Computed values

Task: estimate the r²SCAN+rVV10 result for polar orthorhombic (Pca21) ZrO2 with Al on 12.5% of the cation sites and compensating vacancies on 3.12% of the O sites, with the dopants filling adjacent cation planes in turn, normal to the polar phase's b axis (stress-free, Zr28Al4O62 cell) (remark: the polar phase is strongly distorted).
Answer: average volume per cation 33.19 Å³ and mean polar off-site displacement of the anion sublattice from fluorite 0.148 angstrom

Task: estimate the r²SCAN+rVV10 result for zinc and hafnium co-doped zinc blende AlN, 4.17 at.% Zn and 4.17 at.% Hf on the cation sublattice (zero stress, one Al44Zn2Hf2N48 special quasirandom structure (SQS)).
Answer: average volume per cation 21.27 Å³

Q: What does r²SCAN+rVV10 give for Al-doped antipolar orthorhombic Pbca Hf0.5Zr0.5O2 with 6.25% Al on the cation sites and 1.56% charge-compensating O vacancies on the O sites (εxx = εyy = +1% referred to the polar phase's (111) plane, this phase's own lowest-energy orientation, one SQS realization, Hf15Zr15Al2O63)?
A: The average volume per cation is 33.31 Å³ and the σ∥ (mean in-plane stress, tensile positive) is 3.6 GPa.

Q: What does r²SCAN+rVV10 give for polar orthorhombic (Pca21) ZrO2 with Co on 3.12% of the cation sites and compensating vacancies on 1.56% of the O sites (stress-free, one quasi-random Zr31CoO63 cell, uniform polarization reversal with oxygen crossing the cation planes, through Pbcm)?
A: The transition-state volume per cation is 33.11 Å³ and the calculated E_gap (at the transition state) is 1.95 eV.

Task: estimate the r²SCAN+rVV10 result for antipolar orthorhombic (Pbca) ZrO2 with Y on 6.25% of the cation sites and compensating vacancies on 1.56% of the O sites, with the dopants filling adjacent cation planes in turn, normal to the polar phase's b axis (variable-cell relaxation to zero stress, Zr30Y2O63 supercell).
Answer: average volume per cation 34.01 Å³

Task: estimate the r²SCAN+rVV10 result for wurtzite GaN with Be on 4.17% of the cation sites and Ti on 4.17% of the cation sites (stress-free, one quasi-random Ga44Be2Ti2N48 cell).
Answer: average volume per cation 22.39 Å³, ratio of lattice constants c/a 1.625 and average internal parameter u 0.3770

Q: What does r²SCAN+rVV10 give for monoclinic (P21/c) ZrO2 with Ga on 6.25% of the cation sites and compensating vacancies on 1.56% of the O sites (clamped to the polar phase's (001) plane at -3% biaxial strain, in its own lowest orientation, one quasi-random Zr30Ga2O63 cell)?
A: The average volume per cation is 33.58 Å³ and the σ∥ (mean in-plane stress, tensile positive) is -12.4 GPa.

Q: What does r²SCAN+rVV10 give for antipolar o-Hf0.5Zr0.5O2 (Pbca) (εxx = εyy = +2% referred to the polar phase's (001) plane, this phase's own lowest-energy orientation, one SQS realization, Hf16Zr16O64)?
A: The average volume per cation is 33.96 Å³ and the σ∥ (mean in-plane stress, tensile positive) is 7.7 GPa.